Compound  Symmetry  Theory  Remark  Result
Na₅HF₄  C2/m  r2SCAN meta-GGA  -  ρ_calc 2.604 g/cm^3; average nearest-neighbor distance 2.288 Å; lattice parameter a 10.81 Å; b 3.260 Å; length of lattice vector c 7.983 Å; conventional unit cell angle β 119.5 °
MgAlAsSe  R3m  DFT (PBEsol)  -  ρ_calc 3.492 g/cm^3; average nearest-neighbor distance 2.481 Å; lattice parameter a 4.070 Å; length of lattice vector c 20.41 Å; ⟨d⟩ from the Mg site to its 4 NNs 2.565 Å
Zr₄Ni₅Pt₃Sn₄  P4̄3m  r2SCAN meta-GGA  -  ρ_calc 10.76 g/cm^3; average nearest-neighbor distance 2.748 Å; lattice parameter a 6.424 Å; ⟨d⟩ from the Pt site to its 8 NNs 2.801 Å
MnFe₂Al₄  R3̄m  DFT (PBEsol)  not the ground state  ρ_calc 4.945 g/cm^3; average nearest-neighbor distance 2.433 Å; lattice parameter a 4.132 Å; length of lattice vector c 18.71 Å; ⟨d⟩ from the Fe site to its 11 NNs 2.569 Å
Fe₇Pd  I4/mmm  r2SCAN meta-GGA  -  ρ_calc 8.403 g/cm^3; average nearest-neighbor distance 2.491 Å; lattice parameter a 4.105 Å; length of lattice vector c 11.67 Å; ⟨d⟩ from the Pd site to its 8 NNs 2.549 Å
PbCu₃O₄  Pc  DFT (PBEsol)  -  ρ_calc 7.800 g/cm^3; average nearest-neighbor distance 1.957 Å; lattice parameter a 5.423 Å; b 6.369 Å; length of lattice vector c 6.018 Å; conventional unit cell angle β 108.9 °
Sc2HfNiCu2Al3  Imm2  r2SCAN meta-GGA  -  ρ_calc 6.143 g/cm^3; average nearest-neighbor distance 2.573 Å; lattice parameter a 7.060 Å; b 11.90 Å; length of lattice vector c 6.886 Å
SnPb4SeTe4  I4/mmm  r2SCAN meta-GGA  -  ρ_calc 7.620 g/cm^3; average nearest-neighbor distance 3.156 Å; lattice parameter a 4.565 Å; length of lattice vector c 32.15 Å; ⟨d⟩ from the Pb site to its 6 NNs 3.229 Å
Mg₄Hg₃S₆Se  R3m  r2SCAN meta-GGA  -  ρ_calc 4.683 g/cm^3; average nearest-neighbor distance 2.485 Å; lattice parameter a 4.118 Å; length of lattice vector c 70.28 Å; ⟨d⟩ from the Mg site to its 4 NNs 2.485 Å
BaZr₄O₉  Pmmn  r2SCAN meta-GGA  -  ρ_calc 4.952 g/cm^3; average nearest-neighbor distance 2.063 Å; lattice parameter a 3.997 Å; b 15.93 Å; length of lattice vector c 6.808 Å; ⟨d⟩ from the Zr site to its 6 NNs 2.117 Å
Zr₃Pt₂S₇Se₃  P3m1  HSE06+D3  -  ρ_calc 5.649 g/cm^3; average nearest-neighbor distance 2.516 Å; lattice parameter a 3.636 Å; length of lattice vector c 28.89 Å; ⟨d⟩ from the Zr site to its 6 NNs 2.586 Å
YNiMn  Pmma  r2SCAN meta-GGA  -  ρ_calc 6.445 g/cm^3; average nearest-neighbor distance 2.436 Å; lattice parameter a 3.658 Å; b 4.160 Å; length of lattice vector c 6.858 Å; ⟨d⟩ from the Mn site to its 3 NNs 2.161 Å